DFT results

Compound & Space group & Functional & Remark & Energy relative to the composition-weighted average of GaSb and GaP in their F-43m forms [meV atom⁻¹] \\
\hline
Ga2SbP & P-4m2 & SCAN & - & 80.68 \\
Ga4 P3 Sb1 & P-43m & revPBE+D3(BJ) & doubtful: it includes the strain energy of another functional's geometry & 52.44 \\